Simulation summary

HSE06 gives Al2 C2 Hf3 Zr3 in Cm, No. 8 (remark: doubtful: it includes the strain energy of another functional's geometry) a ΔH_mix relative to Zr3AlC (Cmcm) and Hf3AlC (Cmcm) of -0.392 meV per atom.